Calculated properties

[PBEsol, harmonic] trigonal B1 O4 V1 (P3121, no. 152), element: V: PBEsol rms displacement of V along one axis at 298 K = 0.083 Å